Simulation summary

## Zr4Pt2N (Fd-3m)
r2SCAN meta-GGA results
compression modulus: 183 GPa

## Y3Ni2PdIn3 (P-62m)
r2SCAN meta-GGA results
compression modulus: 94 GPa

## Ga2AlCrO6 (R3)
r2SCAN+U results
compression modulus: 239 GPa

## ordered Cu3Ga0.5Al0.5 (P-6m2)
r2SCAN meta-GGA results
compression modulus: 150 GPa

## KPF6 (R-3)
r2SCAN meta-GGA results
compression modulus: 22 GPa
lab value: KPF6 (phase not stated): bulk modulus 15 GPa

## Ca2Ni5Si4 (Fmmm)
r2SCAN meta-GGA results
compression modulus: 114 GPa

## HfRh3B (Pm-3m)
r2SCAN meta-GGA results
compression modulus: 243 GPa

## Li6Sr3Nb2O11 (Pmma)
r2SCAN meta-GGA results
compression modulus: 101 GPa